Simulation summary

Crystal  System  Theory  Remark  Ground-state Bader charge of Hf [e]  QTAIM charge of Hf in the presence of the core hole, including the hole's charge [e]
hydroxylated monoclinic HfO2(-111), with 2.3 terminal OH and 2.3 bridging OH per nm²  surface Hf atom (bonded to 6 O and H, and to C of the adsorbate; 1.8 Å below the adsorbate-free surface's top heavy atom) beside the adsorbed product of the step O-H* + Hf(MeCp)2Me(OMe) → O-Hf(MeCp)Me(OMe)* + MeCpH, coverage 0.76 per nm²  r2SCAN on r2SCAN+rVV10 geometries  the product may have lower forms  2.63  2.76